* non-crystalline InGaZnO4 formed by cooling at 3 kelvin per picosecond, O atom (bonded to 1 Ga and 2 Zn; 2.15 Å from the defect) at an O vacancy holding two H (charge +2; as one H on metal and a hydroxyl; the missing O was bonded to 2 In, 1 Ga and 1 Zn; nearest metals Ga at 1.9 Å, Zn at 2.1 Å, In at 2.3 Å, In at 2.5 Å and Zn at 3.3 Å): HSE06 on r²SCAN geometries (remark: such values missed their lab check; a learned potential made the glass) ¹⁷O quadrupole coupling C_Q (eQV_zz/h) 5.06 MHz
* MoOI adsorbed on Mo(111): RPBE//rev-vdW-DF2 (remark: the same calculation in rev-vdW-DF2 missed its lab check on binding energies) harmonic Gibbs free energy of adsorption at 10 Pa and 200 °C -4.42 eV, harmonic Gibbs free energy of adsorption at 10 Pa and 300 °C -4.12 eV, harmonic Gibbs free energy of adsorption at 10 Pa and 400 °C -3.83 eV
* the gas-phase dissociation AlFBr2 → AlBr2 + F: CCSD(T)//ωB97X-D3(BJ) (remark: not checked against measurements) bond dissociation energy at 0 K 6.60 eV
* ferroelectric lithium tantalate (R3c), In substituting for Ta (In_Ta), dopant-favourable growth limit, (Δμ_In, Δμ_Ta) = (-2.98, -8.51) eV with respect to the elements: r²SCAN with HSE06 band edges + a polaron self-interaction correction (remark: not checked against measurements) E_f(q = -1, EF = E_VBM) 4.95 eV
* CH3C on Si-terminated TaSi2(10-12): r²SCAN+rVV10//rev-vdW-DF2 (remark: the same calculation in rev-vdW-DF2 missed its lab check) formation energy relative to CH4(g) and H2(g) 1.49 eV
* beta-gallium(III) oxide (C2/m), Fe substituting for Ga (Fe_Ga), Ga site, CN = 6 (O), d_avg = 2.00 Å, M = 5 μB (q = 0), 4 μB (q = -1): HISS (remark: this level is far from its measurements; such values missed their lab check) E_rel (q = 0, from the q = -1 geometry) 1.07 eV, mean number of phonons emitted (Huang–Rhys factor) on relaxing in charge state 0 from the charge -1 geometry 17, ħω_eff, charge state q = 0, along the 0/-1 configuration coordinate 57 meV, E_rel (q = -1, from the q = 0 geometry) 1.03 eV, mean number of phonons emitted (Huang–Rhys factor) on relaxing in charge state -1 from the charge 0 geometry 18, ħω_eff, charge state q = -1, along the 0/-1 configuration coordinate 52 meV
* Cu substituting for Al at the (211) twin boundary in θ-CuAl2, GB solute coverage = 2.71 atoms nm⁻²: PBEsol + Landauer transport (remark: the same calculation in r2SCAN missed its lab check on pure metals' clean boundaries; may include another fault beside the boundary; may not be converged) excess specific resistance relative to the clean boundary 0.181 fΩ m², specific resistance (resistance × area) 1.05 fΩ m², mean electron reflection probability 50.8 %, ballistic Landauer conductance per unit area 0.4853 ×10¹⁵ S/m²
* monoclinic HfO2 (P21/c), Co on Hf's site, charge +2, spin 3/2, about C1 symmetry: r²SCAN on HSE06 geometries (remark: a lower, rearranged state exists; the ground state is unsure) summed spin population Σρ(Co) 0.97 electrons, summed spin population Σρ(Hf) -0.05 electrons, summed spin population Σρ(O) 2.07 electrons
* *CH2CH2OH → *CH2CHOH + *H over Ru(0001): RPBE//rev-vdW-DF2 reaction barrier measured from the adsorbed reactant 0.58 eV
* zinc-blende AlAs (F-43m), Be on Al's site, charge -1: PBEsol isotropic on-site force constant of Be 6.8 eV/Å²
* amorphous Si3N4 with 4.3 NH2 and 4.3 NH per nm², MoO2Br2 adsorbed, 1.16 nm² cell: rev-vdW-DF2//r²SCAN+rVV10 (remark: not checked against measurements; one patch of a glass that a learned potential made; the slab has a lower form) non-dissociative adsorption energy (negative if bound) -1.35 eV
* Si(110), with one H on each top Si atom, reaction Si-H* + PH2(tBu) → Si-PH(tBu)* + H2 (PH2(tBu) = (tert-butyl)phosphine), 1.25 nm² cell: r²SCAN+rVV10 length of the P-Si bond created by the reaction, measured in the product 2.28 Å
* free-standing (001) slab of tetragonal (P42/nmc) ZrO2 with 6 cation layers, bare slab, Miller indices for a 3.6 × 3.6 × 5.2 Å cell: HSE06 on r²SCAN+rVV10 geometries (remark: not checked against measurements; the k-mesh can miss a band edge) average ionization potential of the two surfaces 8.33 eV, Eea averaged over the two sides 3.32 eV, theoretical band gap (counting any surface states) 5.01 eV
* amorphous SiO2 with 4.1 OH per nm², bis(acetylacetonato)dicarbonylruthenium adsorbed on a full inhibitor layer of (dimethylamino)trimethylsilane (bound by SiMe3(NMe2) + H* → SiC3H9* + C2H7N; 2.8 per nm²), 1.45 nm² cell, gas at 10 Pa: transition-state theory on rev-vdW-DF2//r²SCAN+rVV10 (remark: not checked against measurements; one patch of a glass that a learned potential made; the slab has a lower form; with estimated vibrations) log10 of the equilibrium fractional coverage of the molecular (non-dissociated) precursor state at 250 °C, ignoring its reactions -8.6
* BuSH adsorbed on hydroxylated anatase TiO2(001), with 4.7 terminal OH per nm², non-dissociative adsorption, θ = 0.78 nm⁻²: RPBE-D3//r²SCAN+rVV10 (remark: not checked against measurements; the real surface's reconstruction is left out) energy of adsorption, negative when adsorption is favorable -0.84 eV
* gaseous PO2(OH)⁺, doublet, cation of: hydroxodioxophosphorus: ωB97X-D3(BJ) zero-point energy 0.582 eV, lowest vibrational frequency in the harmonic approximation 286 cm⁻¹, highest harmonic vibrational frequency 3674 cm⁻¹
* gallium(III) phosphide, Na substituting for Ga (Na_Ga): r²SCAN with HSE06 band edges most positive stable charge 0.00 e, minimum stable charge state -2 e
* dimolybdenum nitride (I4_1/amd), Ta diffusion by exchange with a vacancy, substituting for Mo, as a complex with a vacant Mo site: PBEsol on r²SCAN geometries (remark: not checked against measurements; the host's order may not be its lowest; the perfect host can distort, which makes this less sure; a lower path may be missing; activation energies built on it missed their lab check) Em along [100] 2.73 eV, highest saddle-point energy for solute jumps, relative to the most stable solute–vacancy pair 1.98 eV
* LaNiP (P6_3/mmc), at the r2SCAN equilibrium geometry: r²SCAN+SOC mean Fermi velocity vF 3.04 ×10⁵ m/s
* aluminum nitride (P6_3mc), ordered alloy with boron at a site fraction x = 1/8 on the aluminum sublattice, hexagonal wurtzite, P3m1-symmetric Al7BN8 cell with no net charge, stretched along [0001], free of lateral and shear stress: r2SCAN (remark: past the peak, where the crystal may have given way) true tensile stress σ at ε = 9.1% 22.4 GPa
* bare Co(0001) surface, (benzene)(1,3-cyclohexadiene)ruthenium adsorbed, in-plane cell area 0.84 nm²: transition-state theory on r²SCAN+rVV10 (remark: crowded by its periodic images; the adsorbed molecule has a nearly broken bond) Arrhenius desorption activation energy of the intact molecule at 250 °C 2.36 eV, log10 of the pre-exponential for desorption of the adsorbed molecule without reaction, in s⁻¹, at 250 °C 17.7, base-10 logarithm of the rate constant for desorption of the intact molecule in s⁻¹ at 150 °C -10.4, base-10 logarithm of the rate constant for desorption of the intact molecule in s⁻¹ at 250 °C -5.0, base-10 logarithm of the rate constant for desorption of the intact molecule in s⁻¹ at 350 °C -1.3, base-10 logarithm of the rate constant for desorption of the intact molecule in s⁻¹ at 450 °C 1.2
* an antiparallel bilayer of boron phosphide on MoS2 in AbA Ba stacking, sites lettered from the bottom, anions in capitals, strained to a common lattice: LDA (remark: not checked against measurements) vertical separation between the closest atomic planes of neighboring layers 3.366 Å, dipole potential step (upper vacuum relative to lower vacuum) 168.4 mV, rigid-layer shear mode frequency 12.3 cm⁻¹, wavenumber of the rigid-layer breathing mode 52.7 cm⁻¹
* gas-phase reaction Zr(MeCp)I3 → Zr(MeCp)I2 + I: a collision-limit estimate on CCSD(T)//PBE0-D3(BJ) (remark: not checked against measurements) upper-limit estimate of log10(k∞ / s⁻¹) at T = 200 °C -17.6, upper-limit estimate of log10(k∞ / s⁻¹) at T = 300 °C -11.5, upper-limit estimate of log10(k∞ / s⁻¹) at T = 400 °C -7.2
* ZrSi (Cmcm), Zr on Si's site: r²SCAN + dilute-defect thermodynamics (remark: not checked against measurements) effective energy of formation of the defect at low temperature, stoichiometric crystal 5.26 eV
* CO2 adsorbate on Ni-terminated δ-Ni2Si(100) (lattice axes b < a < c): rev-vdW-DF2 change in zero-point energy upon adsorption 0 eV, q_ads (Bader) -0.51 e, adsorbate-induced work function change, one adsorbate per 1.05 nm² 0.40 eV, harmonic ν_max of the adsorbate 1757 cm⁻¹
* extra lanthanum atom in CH2-bridged organosilicate glass (SiCOH) with a CH2 bridge fraction of 0.25, cell average, taking the minimum-energy configuration from each cell: DD-PBE0 on r²SCAN geometries (remark: not checked against measurements; the glass is a bond-switching model) triple donor level (2+/3+) above Ev 3.45 eV, double donor level (+/2+) above Ev 3.74 eV, donor level (0/+) above Ev 6.49 eV
* MoO2Cl2 adsorbed on fluorinated bixbyite Y2O3(111), with 3.1 bridging F per nm², coverage 0.52 per nm², intact: r²SCAN+rVV10 (remark: at best metastable, as a reacted form is lower in r2SCAN+rVV10) shortest Cl_ads–Y_surf bond distance 2.82 Å, shortest O_ads–Y_surf bond distance 2.39 Å, shortest Mo_ads–O_surf bond distance 1.91 Å, largest change in Mo-Cl bond length on adsorption 0.197 Å, largest change in Mo-O bond length on adsorption 0.049 Å
* NbAs (I41md), free-standing 0.59 nm thick (001) film, 4 atomic layers, unlike faces with the top one Nb-terminated, with 8.3 Cl atoms/nm² adsorbed in an ordered layer on the top face, 300 K, current along the less conductive in-plane <100> axis: PBEsol + non-self-consistent spin-orbit coupling on rescaled r²SCAN geometries (remark: not checked against measurements) Sharvin conductance per unit width with EF shifted by -0.2 eV 3.15 G₀/nm, Sharvin conductance per unit width with EF shifted by -0.1 eV 2.43 G₀/nm, Sharvin conductance per unit width with EF shifted by +0.1 eV 2.31 G₀/nm, Sharvin conductance per unit width with EF shifted by +0.2 eV 2.21 G₀/nm
* the gas-phase reaction AlF2Cl → AlF2 + Cl: a collision-limit estimate on CCSD(T)//PBE0-D3(BJ) (remark: not checked against measurements) upper-limit estimate of log10(k∞ / s⁻¹) at T = 200 °C -36.5, upper-limit estimate of log10(k∞ / s⁻¹) at T = 300 °C -27.2, upper-limit estimate of log10(k∞ / s⁻¹) at T = 400 °C -20.7
* nitrogen vacancy near the Si3N4/Si(001) interface, at a depth of 3.2 Å in amorphous Si3N4 from interface 1, 3-fold coordinated by Si: r2SCAN (remark: one site in one model; a metastable level in HSE06; the same calculation in HSE06 missed its lab check) +1/0 trap level above the silicon valence band edge 0.35 eV
* gas-phase reaction between Zn(C2H5)2 and CH3 yielding Zn(CH3CH)(C2H5) and CH4 by abstraction: CCSD(T)//ωB97X-D3(BJ) ΔH of reaction at 298 K -37.3 kJ mol⁻¹
* AlPt2 (Pnma), structure optimized with r2SCAN, axes chosen so that c > a > b: LAK ballistic conductance per unit area across the (001) plane 0.538 ×10¹⁵ S/m², ballistic conductance per unit area across the (100) plane 0.375 ×10¹⁵ S/m², ballistic conductance per unit area across the (010) plane 0.488 ×10¹⁵ S/m², ballistic conductance per unit area across the (110) plane 0.451 ×10¹⁵ S/m², ballistic conductance per unit area across the (101) plane 0.434 ×10¹⁵ S/m², ballistic conductance per unit area across the (011) plane 0.515 ×10¹⁵ S/m²